Calculated properties

crystal	space group	system	theory	remark	result	observed
MoP2	Cmc21	F_{P} (5-fold site), 1 out of 24	r2SCAN meta-GGA	-	a-axis lattice constant 3.161 Å; b lattice parameter 11.19 Å; c lattice constant 5.013 Å; average distance from the dopant site to its nearest neighbor 2.193 Å; relative variation of the volume per atom 0.088 %	-
Sr2MgP2	Cmc21	-	rMGGAC	-	CBM effective mass 0.41 mₑ	-
ordered Hf2In0.5Ga0.5	P4/mcc	V_{Hf} (q = 0), supercell size: 24 atoms	DFT (PBEsol)	-	mean density of states in a window of roughly ±0.4 eV centred on EF 0.918 states/eV per atom	-
FeCuS2	I-42d	-	DFT (PBEsol)	not the ground state; doubtful	formation enthalpy -0.33 eV atom⁻¹	formation enthalpy = -190.4 kJ/mol (tetragonal, 298 K)